Computed values

InGa2Al3P6 (space group Pm) | DFT-PBEsol | average distance from the P site to its 4 nearest neighbors 2.394 Å
Mo1 Nb1 Se4 (space group P-6m2, #187), +0.75% isotropic strain within the (0001) plane | rev-vdW-DF2 | ε_⊥ (normal to the (0001) plane) -0.317 %
ZnSe (zinc selenide) (space group P4/nmm, #129), +3% isotropic strain within the (001) plane | PBE+D3(BJ) | ε_⊥ (normal to the (001) plane) -5.199 %
AlGaN2 (space group P3m1) | GW (G0W0 from PBE) | calculated E_gap 4.31 eV